Ti substituting for Al at the (112)[1-10] symmetric tilt grain boundary in θ-CuAl2, 1.21 solute atoms per nm² | PBEsol (remark: not checked against measurements; may include another fault beside the boundary; a lower structure may exist) | energy of segregation from the same kind of site in bulk CuAl2 to the most stable site (negative if bound): -0.46 eV